Simulation summary

compound; space group; system; method; resistivity ρ at 300 K [micro-ohm cm]; experimental value
antiperovskite Sc3InN; Pm-3m; -; PBEsol; 19.4; -
orthorhombic Hf1 N3 Zr2; Immm; on the lattice of Zr2NbN3; r2SCAN; 14.8; -
HfPd; Cmcm; -; r2SCAN; 37.0; -
NiAs-type TiAs; -; +4.5% shear strain between [11-20] and [1-100]; r2SCAN; 34.6; -
YAu; Cmcm; -; PBEsol; 27.0; -
MoB2; I41/amd; -; PBEsol; 25.2; MoB2 (hexagonal, P6/mmm): resistivity 45 μΩ cm
orthorhombic Hf1 Ir1 Si2; Pmn2₁; -; PBEsol; 80.5; -
tetragonal ordered Mg₀.₅Zn₀.₅Sr; P4/mmm; -; PBEsol; 30.2; -